Calculated properties

formula  symmetry  method  result
NiPt4Au  P4/mmm  r2SCAN meta-GGA  Ni magnetic moment 1.09 Bohr magnetons
NiGeF6  R-3  r²SCAN+U  K/G 1.00; speed of longitudinal sound waves 4.65 km/s; transverse wave speed c_T 3.04 km/s; v_m 3.33 km/s; Debye temperature (Θ_D) 439 K; amorphous limit of the lattice thermal conductivity 1.2 W/(m·K)